Simulation summary

Compound, System, Theory, Remark, Binding energy Eb of the zirconium 3d5/2 level with respect to the vacuum level of the surface without adsorbates (calibrated to one measured line) [eV]
hydroxyl-covered monoclinic ZrO₂(1̄11) with a bridging OH density of 4.5 × 10¹⁴ cm⁻², "surface Zr atom (bonded to 6 O, and to F of the adsorbate; 1.6 Å below the adsorbate-free surface's top heavy atom) beside reacted CF3COOH (split into C2F3O2 (on Zr) and H (on O)), 0.75 nm⁻² coverage", r²SCAN ΔSCF on r²SCAN+rVV10 geometries, "its lab check passed, but had no case like this; its calibration, in a metal, may not carry over; other products may be lower; less sure for a transition metal in a compound", 185.85